Calculated properties

GaKGeO<sub>4</sub> (P6<sub>3</sub>) | MACE-MPA-0+D3(BJ) (machine-learned potential) | volume per atom 16.2 Å^3/atom
ScBSe3 (I-4m2) | PBE | electronic DOS in a window of about ±0.2 eV centered on the Fermi energy 0.244 states/eV per atom
LiInO (P4/mmm), at 5 GPa | LDA (remark: without LO-TO splitting) | highest optical phonon frequency at Γ 396 cm^-1
palladium (Fm-3m) | PBEsol | maximum zone-centre vibrational frequency of the computational cell 226.6 cm^-1
antiperovskite Ca3PbO (Pm-3m) | PBE (remark: doubtful) | longitudinal sound speed in the polycrystalline material 4.619 km s⁻¹ | transverse wave speed c<sub>T</sub> in a polycrystalline solid 2.869 km s⁻¹ | elastic Debye temperature θ<sub>D</sub> 328.0 K
MgAu<sub>2</sub> (I4/mmm) | PBEsol | volume per atom 17.2 Å^3/atom
NiCrTe<sub>2</sub> (P-3m1), +1.5% [11-20] uniaxial strain | PBEsol | electronic DOS in a window of about ±0.2 eV centered on the Fermi energy 0.665 states/eV per atom | average band velocity magnitude at E<sub>F</sub> 3.879 10⁵ m/s | spin polarisation of the electronic states near the Fermi level 33.04 % | largest local spin magnetic moment μ<sub>spin</sub> 2.826 Bohr magnetons | ΔE vs. the undeformed cell 1.110 meV atom⁻¹ | uniaxial stress (+ tensile, − compressive) 1.232 GPa
Cu<sub>2</sub>Mg<sub>3</sub>P<sub>2</sub>S (P4/mmm) | r2SCAN | electronic DOS in a window of about ±0.2 eV centered on the Fermi energy 0.430 states/eV per atom
Ti<sub>3</sub>ZrO<sub>8</sub> (Cmmm), ε<sub>biax</sub> = -2.4% in the (010) plane, all other strains zero | PET-OMat-S (machine-learned potential) | ΔE vs. the undeformed cell 25.72 meV atom⁻¹ | avg. in-plane stress (+ = tension) -16.21 GPa
AlInPAs (R3m), biaxially strained by -1% in the (10-10) plane | PBEsol | ΔE vs. the undeformed cell 2.020 meV atom⁻¹ | avg. in-plane stress (+ = tension) -1.341 GPa
Al<sub>2</sub>SeS (P-3m1) | CHGNet 0.3.0+D3(BJ) (machine-learned potential) | bulk elastic modulus 54 GPa
PbSnSSe (C2) | PBEsol | energy relative to the ordered P2/m structure -5.598 meV atom⁻¹
TiAgCoAl (P4mm) | rSCAN | electronic DOS in a window of about ±0.2 eV centered on the Fermi energy 0.667 states/eV per atom | average band velocity magnitude at E<sub>F</sub> 3.490 10⁵ m/s | spin polarisation of the electronic states near the Fermi level 40.85 % | largest local spin magnetic moment μ<sub>spin</sub> 0.892 Bohr magnetons
Al6PAs2Sb3 (P3m1), +1.5% biaxial strain in the (0001) plane | PBEsol (remark: without LO-TO splitting) | highest optical phonon frequency at Γ 417 cm^-1
LaAgTa2O7 (I-4m2), +1% uniaxial strain along [110] | PBE | volume per atom 15.2 Å^3/atom
Ta<sub>4</sub>C<sub>3</sub>N (Pm-3m) | r2SCAN | volume per atom 11.0 Å^3/atom